Simulation summary

When lithium zirconium nitride (P-3m1, trigonal) is calculated with r2SCAN, the phonon cutoff frequency is 702 cm⁻¹, the highest LO phonon frequency at Γ is 693 cm⁻¹, the mean phonon frequency is 416 cm⁻¹, the ΘD from the first moment of the phonon DOS is 798 K, the largest gap in the phonon spectrum is 0 cm⁻¹ and the zero-point energy is 77.4 meV per atom.
We ran r2SCAN on Y2ZnS4 (Pnma) and found that its optical permittivity ε_opt is 5.43, its lattice contribution to the static dielectric constant is 7.62, its refractive index is 2.33, its birefringence Δn is 0.017, its sub-bandgap reflectance is 0.159 and its electronic part of the polarisability (αel) is 23.9 Å³ per formula unit.